Calculations on Co2Ni2Cu3 [Imm2] (-1% uniaxial strain along [001]) with DFT (PBEsol) yield a total magnetic moment per atom of 0.60 μB/atom. Calculations on Fe5Ir [Amm2] (+0.75% shear strain between [100] and [001]) with optB86b-vdW (remark: doubtful) yield a total magnetic moment per atom of 0.00 μB/atom. With DFT-LDA, we obtain for TiFe4In [F-43m] (remark: doubtful) a total magnetic moment per atom of 0.91 μB/atom. Calculations on CoPt5Zn4 [P4/mmm] (-0.5% biaxial strain in the (001) plane) with r²SCAN+rVV10 yield a total magnetic moment per atom of 0.25 μB/atom. Calculations on Hf3RhMn2Al3 [P-62m] with r²SCAN+rVV10 yield a total magnetic moment per atom of 0.52 μB/atom. Calculations on Sc2CrCu9 [P4/mmm] with PBEsol+SOC yield a total magnetic moment per atom of 0.36 μB/atom. Calculations on K4IrS4 [C2/m] with TASK (remark: not the ground state) yield a total magnetic moment per atom of 0.33 μB/atom. Calculations on Ti2WMoCo8 [P3m1] (+5.4% shear strain between [0001] and [1-100]) with r2SCAN meta-GGA (remark: doubtful) yield a total magnetic moment per atom of 0.96 μB/atom. Calculations on Mg3ZnV2O8 [R-3m] (+1.2% uniaxial strain along [0001]) with DFT (PBEsol) yield a total magnetic moment per atom of 0.14 μB/atom. Calculations on FePd6Ir [P4/mmm] with r2SCAN meta-GGA (remark: doubtful) yield a total magnetic moment per atom of 0.39 μB/atom. Calculations on V3Se4 [P-1] (+2.25% uniaxial strain along [100]) with DFT (PBEsol) yield a total magnetic moment per atom of 0.00 μB/atom. Calculations on FeIr4Si2 [R-3m] with OFR2 yield a total magnetic moment per atom of 0.57 μB/atom. Calculations on V4ZrS10 [P-3m1] (-3% biaxial strain in the (0001) plane, other dimensions held) with rev-vdW-DF2 yield a total magnetic moment per atom of 0.04 μB/atom. With DFT (PBEsol), we obtain for Ru4Ag2CuNi5 [Cm] (Cm order with 22% unlike pairs) a total magnetic moment per atom of 0.22 μB/atom. With DFT (PBEsol), we obtain for FeAs [I41md] a total magnetic moment per atom of 0.66 μB/atom. With OFR2, we obtain for MgTaCo4Ga2 [P4/mmm] a total magnetic moment per atom of 0.17 μB/atom. With LDA (VWN), we obtain for MgRh4CoGa2 [P4/mmm] (+3.6% shear strain between [001] and [110]) a total magnetic moment per atom of 0.38 μB/atom. With DFT (PBEsol), we obtain for FeZn2 [I4/mmm] (spins parallel) a total magnetic moment per atom of 0.76 μB/atom. Calculations on BaIrSiO6 [P312] with revTPSS yield a total magnetic moment per atom of 0.28 μB/atom. Calculations on IrF4 [Fdd2] (+0.5% biaxial strain in the (100) plane) with HSE06 hybrid DFT yield a total magnetic moment per atom of 0.20 μB/atom. Calculations on FeCo10Ni [Pmm2] (at 20 GPa) with OFR2 yield a total magnetic moment per atom of 1.56 μB/atom. With HSE06 hybrid DFT, we obtain for MgNi2O3 [Immm] (remark: not the ground state) a total magnetic moment per atom of 0.67 μB/atom. Calculations on a sheet of AmOBr (+1.5% biaxial strain in its plane) with DFT (PBEsol) yield a total magnetic moment per atom of 2.00 μB/atom. Calculations on Fe2MnPdNi4 [P4/mmm] with DFT (PBEsol) yield a total magnetic moment per atom of 1.37 μB/atom.